compound & space group & system & method & E$_{vac}$ − E$_{CBM}$ [eV] \\
\hline
AuSn$_4$Sb$_3$ & Pmn2$_1$, No. 31 & (110) slab, 12.0-Å-thick slab & rMS-RPBEl & 4.16 \\
LiYS2 & I41/amd & (100) surface, 10.8 Å film & PBEsol & 3.47 \\